Task: estimate the DFT-PBE result for TiWNbCo$_{9}$ (space group P4mm, #99).
Answer: crystal density 10.16 g/cm^3, ⟨d$_{NN}$⟩ 2.522 Å, lattice parameter along the a axis 3.600 Å, lattice parameter c 10.78 Å and avg. NN distance at the W site (12 neighbors) 2.529 Å

Q: What does DFT-PBE give for breithauptite (NiSb) (space group P63/mmc) (remark: without LO-TO splitting)?
A: The highest Γ-point phonon frequency is 246 1/cm.